Calculated properties

Q: What does TASK give for oxygen vacancy with 2 incorporated hydrogen atoms near the interface of monoclinic HfO₂(001) on amorphous SiO₂ (0.2 Å into the monoclinic HfO2 from interface 1) (remark: one site in one model; a metastable level in HSE06; includes a wider rearrangement of the stack; the same calculation in HSE06 missed its lab check)?
A: The transition level above valence band of monoclinic HfO2 (+1/0) is 2.29 eV.